Computed values

## TiVNi6 (space group P63/mmc)
DFT (r2SCAN) results
density: 8.38 g cm⁻³
cohesive energy: 4.98 eV/atom
D(EF): 0.533 per eV per atom